| formula | system | theory | remark | shortest pseudocubic lattice parameter [angstrom] | middle pseudocubic lattice parameter [angstrom] | longest pseudocubic lattice parameter [angstrom] |
|---|---|---|---|---|---|---|
| monoclinic (P21/c) HfO2 with Mg on 6.25% of the cation sites and Ta on 12.5% of the cation sites | stress-free, one quasi-random Hf26Ta4Mg2O64 cell | r2SCAN+rVV10 | not checked against measurements | 5.064 | 5.158 | 5.242 |